Simulation summary

Within r2SCAN+rVV10, the reaction MoF6 → MoF5* + F* (opening one of the surface's Si-O bonds) on methylated a-SiO2 slab modeling SiOCH, bearing 2.8 Si-CH3 groups and 1.4 OH groups per nm² (1.45 nm² cell) (remark: not checked against measurements; one patch of a glass that a learned potential made; the slab may have a lower form) is found to have a reaction energy to the adsorbed products, relative to the separated reactants of -0.81 eV. the reaction Rh(CH3C(O)CHC(CH2)O)(acac)* → Rh(acac)* + CH3C(O)CHC(CH2)O* on Rh(111) precovered with 2.5 I per nm² (1.57 nm² cell, acac: acetylacetonate) was studied in r2SCAN+rVV10//rev-vdW-DF2 (remark: this method puts whole depositions too far uphill; the slab's lower magnetic state isn't used), where its surface reaction energy ΔE, each adsorbate in its own cell equals 0.58 eV.